Formula  Space group  Case  Method  Remark  Result
InP (110) surface, no adsorbates  -  etch step (*Cl)(*PCl)InCl2 → the surface without it + InCl3(g) (InCl3 leaving; once the site has reacted with 3 Cl2), surface area of 1.47 nm² per cell  RPBE//r2SCAN+rVV10  not checked against measurements; a lower path may exist; it's only for a move to another site; the saddle may be that of another motion  ΔE‡ 0.76 eV; barrier for the reverse step, starting from the adsorbed products 0.76 eV; overall activation barrier including product desorption (maximum energy increase from any state to a subsequent one) 0.76 eV
copper dialuminide  I4/mcm  vacancy-fluorine pair (Vac_Cu–F_i), in a hole beside the vacant site  r2SCAN + defect scattering theory  not checked against measurements; another form has nearly the same energy  Δρ0,avg/c in the dilute limit 7.72 μΩ cm per at.%; Δρ0,a/c in the dilute limit 8.15 μΩ cm per at.%; residual resistivity increase per at.% of defects along [001], dilute limit 6.85 μΩ cm per at.%
CN overlayer on Al-terminated D023-ZrAl3(110)  -  in-plane cell area 1.47 nm²  rev-vdW-DF2  not checked against measurements; the surface itself rearranges  Ē_f per adsorbate (θ = 4.1 nm⁻², zero of energy: CH4(g), NH3(g), H2(g)) 1.96 eV; Ē_f per adsorbate (θ = 6.8 nm⁻², zero of energy: CH4(g), NH3(g), H2(g)) 2.08 eV; Ē_f per adsorbate (θ = 8.2 nm⁻², zero of energy: CH4(g), NH3(g), H2(g)) 2.14 eV
(110) face of bare molybdenum  -  ordered monolayer of the alcohol C8H18O (R-OH → RO* + ½ H2, R = octyl), molecular coverage 4.77 nm⁻², 1 per periodic cell  optB88-vdW on rev-vdW-DF2 geometries  not checked against measurements  average reaction energy per adsorbate (uncoated surface and gas as reference, negative = favourable) -2.54 eV
hydroxyl-covered anatase TiO2(001) with a terminal OH density of 4.7 × 10¹⁴ cm⁻²  -  O atom (in C8H19O3Ti; bonded to C and Ti; one of 2 alike) of the adsorbed product of the step O-Ti(OtBu)3* + H2O → O-Ti(OH)(OtBu)2* + tBuOH (earlier: Ti(OtBu)4 binds at O-H and loses OtBu as tBuOH), surface concentration Γ = 0.78 nm⁻²  PBEsol ΔSCF on r2SCAN+rVV10 geometries  not checked against measurements; the real surface's full reconstruction is left out; the product may have lower forms  core-level O 1s binding-energy shift (relative to O bonded to C and Ti in gaseous Ti(OtBu)4) 0.39 eV
oxygen vacancy (V_O) close to the interface of SnO(001) with amorphous Al2O3  -  7.6 Å into the SnO from interface 2, at a site bonded to 4 Sn, Fermi level at the VBM of SnO, against O2 molecules  HSE06+D3(BJ)  one site in one model; not converged with the cell's size; not checked against measurements  formation energy, charge state +2 4.41 eV
a single Y adatom on Ru(0001)  -  -  r2SCAN+rVV10  the program warned about an electronic state  minimum adatom–Ru distance at the TS of the lowest-barrier hop 2.62 angstrom; adatom height at the transition state of the easiest hop, relative to the clean surface's outermost atom 2.17 angstrom; Bader charge in the transition state (TS) of the easiest hop 1.43 e; magnitude of the adatom's Hirshfeld magnetic moment (spin only) at the easiest hop's transition state 0.00 Bohr magnetons
TaCl5 adsorbed on bare bixbyite In2O3(111)  -  coverage 0.56 per nm², intact  r2SCAN+rVV10  not checked against measurements; partly dissociated, with a bond stretched by over 18%; at best metastable, as a reacted form is lower in r2SCAN+rVV10  energy of adsorption, negative when adsorption is favorable -3.07 eV
gas-phase dissociation LaH(OiPr)2 → La(OiPr)2 + H  -  -  B2GP-PLYP-D3(BJ)//ωB97X-D3(BJ)  not checked against measurements  dissociation energy at 0 K 2.64 eV
[Bi(C2HO4)(H2O)6]²⁺ in aqueous solution  -  dodecahedral, singlet, ligand bound by 2 carboxyl O, protonated at carboxyl O; ligand, in any protonation state: oxalate  B3LYP-D4/C-PCM with no outer waters  -  oxygen–hydrogen bond length for the most positive hydrogen 0.983 angstrom; zero-point energy correction 478.7 kJ mol⁻¹; co-ordination number of the bismuth centre 8
isolated N adatom on Nb(110)  -  -  transition-state theory on RPBE with r2SCAN+rVV10's prefactor  the same calculation in r2SCAN+rVV10 missed its lab check on barriers  hopping rate per path in the easiest direction at 25 °C 2e-05 s⁻¹; hopping rate per path in the easiest direction at 100 °C 0.066 s⁻¹; hopping rate per path in the easiest direction at 250 °C 710 s⁻¹; hopping rate per path in the easiest direction at 400 °C 120000 s⁻¹
SiH2I2(ad) → SiHI2(ad) + H(ad) on Co/Si-terminated CoSi(100) precovered with CH2CHCH2 at 3.4 × 10¹⁴ cm⁻²  -  in-plane cell area 1.17 nm²  optB88-vdW//rev-vdW-DF2  the same calculation in rev-vdW-DF2 missed its lab check on clean surfaces' barriers; the layer rearranges into a higher form than its reference, and a lower one may exist  reverse barrier referenced to the products adsorbed separately 0.14 eV; ETS relative to the gas-phase reactant -1.41 eV
sapphire (aluminum(III) oxide)  -  oxygen-site nitrogen (N_O), μ_tot(q = +1) = 0 μB, μ_tot(q = 0) = 1 μB  HSE06 + one-dimensional multiphonon theory  the spin is unsure; a lower electronic state was found; one vibration describes it poorly; such values missed their lab check badly, and real capture can be far faster  direct multiphonon hole capture cross-section at 300 K, charge state 0 5.8e-16 cm²; direct multiphonon hole capture cross-section at 150 K, charge state 0 3.7e-16 cm²; direct multiphonon hole capture cross-section at 450 K, charge state 0 1e-15 cm²; hole capture coefficient Cp at 300 K by direct multiphonon capture, initial charge state 0 4.6e-09 cm³/s; local Arrhenius activation energy of the cross-section for capturing a hole at charge 0, near 300 K 0.03 eV
calcium-doped Hf0.5Zr0.5O2, antipolar orthorhombic phase (Pbca), 6.25% of cation sites doped, 3.12% of oxygen sites vacant as compensation  -  on a (111) polar-phase template at -2% epitaxial strain, in its own energetically favored orientation, one Hf15Zr15Ca2O62 quasirandom configuration  DFT (PBEsol)  not checked against measurements  minimum pseudocubic lattice parameter 4.992 angstrom; intermediate pseudocubic lattice parameter 5.077 angstrom; max(apc, bpc, cpc) 5.215 angstrom
amorphous indium gallium zinc oxide with an atomic ratio of In:Ga:Zn = 1:3:6  -  Zn atom (bonded to 4 O; to 5 O without the defect; 2.61 Å from the defect) at an O vacancy (charge 0; the missing O was bonded to 1 Ga and 3 Zn; nearest metals Zn at 1.5 Å, Ga at 2.2 Å, Zn at 2.4 Å, Zn at 2.6 Å and Ga at 3.1 Å)  r2SCAN meta-GGA  such values missed their lab check; a learned potential made the glass; it may ionize in a larger cell  ⁶⁷Zn C_Q 29.9 MHz; EFG tensor asymmetry 0.35
carborundum  F-43m  nickel replacing silicon at the carbon core of the Lomer edge dislocation, Burgers vector 1/2⟨110⟩, line along ⟨110⟩, glide plane (001), core structure: 5/7 ring, one defect per 12.3 Å of line  r2SCAN meta-GGA  this method missed its lab check in Si; the crystal between the cell's cores is strongly sheared  defect–dislocation interaction energy, attraction counted as positive, Fermi energy 0.34 eV above the valence band edge 1.63 eV; defect–dislocation interaction energy, attraction counted as positive, Fermi energy 1.66 eV above the valence band edge 1.32 eV
clean (0001) surface of cobalt  -  surface Co atom (bonded to H and 9 Co; level with the adsorbate-free surface's top heavy atom; one of 3 alike) beside reacted HI (split into I (on Co) and H (on Co)), surface concentration Γ = 1.19 nm⁻²  r2SCAN on r2SCAN+rVV10 geometries  other products may be lower  Q_Bader of Co (ground state) 0.07 e; Co Bader charge (core-hole state, incl. hole charge) -0.05 e; m_spin at the Co site (ground state) 1.81 Bohr magnetons; local spin magnetic moment on Co in the core-hole state 0.47 Bohr magnetons
Au  Fm-3m  La on Au's site at the intrinsic stacking fault on (111)  r2SCAN (VASP)  this method missed its lab check  Δγ per 1% of sites (dilute random solution estimate) -2.7 mJ/m²
amorphous indium-zinc oxide (1:2 In:Zn)  -  In atom (neighbours O at 2.13, 2.15, 2.17, 2.19 and 2.46 Å; H at 1.84 Å; nearest metal In at 2.98 Å; 1.84 Å from the defect) at an O vacancy holding one H (charge +1; as H on metal; the missing O was bonded to 3 In and 2 Zn; nearest metals Zn at 1.9 Å, In at 2.1 Å, In at 2.5 Å, In at 2.7 Å and Zn at 2.7 Å)  HSE06 ΔSCF on r2SCAN geometries  not checked against measurements; a learned potential made the glass; without the cell's charged background, about 0.2 eV higher per unit of positive charge  In 3d chemical shift in binding energy, referenced to the average of all In sites in the defect-free film -0.14 eV
β-phase Si3N4 (0001) surface with areal densities of 6.0 NH2/nm² and 6.0 NH/nm²  -  band of the O-C stretch of CH3 bonded to O (2 modes per cell) at the reacting site after the step N-H* + Si(nPr)(OMe)3 → N-Si(nPr)(OMe)2* + MeOH, in-plane cell area of 1.5 nm²  DFT (PBEsol)  not checked against measurements; the product may have lower forms  IR intensity per cell with the field normal to the surface 57 km/mol
α-cristobalite SiO2(101) with 4.9 single silanols per nm²  -  reaction O-Mn(iPr-amd)* + HCOOH → O-Mn(O2CH)* + HiPr-amd (co-reactant's ligand exchange; following O-H* + Mn(iPr-amd)2 → O-Mn(iPr-amd)* + HiPr-amd; the grafted Mn is bonded to one O and one OH of the surface; iPr-amd = N,N'-diisopropylacetamidinato), 1.63 nm² cell  RPBE//r2SCAN+rVV10  r2SCAN+rVV10 missed its lab check on barriers; no saddle was found; the barrier from the intact adsorbed state is unknown  effective energy barrier including the desorption step (largest climb from any state to any later state) 0.31 eV
gaseous Pd(PF3)2  -  name: bis(trifluorophosphine)palladium  binary-encounter-Bethe (BEB) theory on G0W0 levels//ωB97X-D3(BJ)  not checked against measurements  peak total electron-impact ionisation cross-section 18.4 Å²; E(σ_max) for electron-impact ionization 100 eV
trinickel silicide  Pm-3m  vacancy-mediated niobium diffusion, on the Ni sublattice, in a pair with one Ni vacancy  PBEsol on r2SCAN geometries  not checked against measurements; an upper bound; activation energies built on it missed their lab check  migration barrier in all three dimensions 1.09 eV; energy of the highest solute–vacancy exchange transition state above the lowest-energy solute–vacancy pair 0.30 eV
clean strained-Si (001) surface (2×1, −3.0% in-plane strain)  -  neutral Bi atom on Si's site, A = 2.22 nm² per surface cell  rev-vdW-DF2//r2SCAN+rVV10  r2SCAN+rVV10 missed its lab check; may include the trapping of the dopant's carrier  energy of the atom in the sixth layer relative to the ninth layer -0.12 eV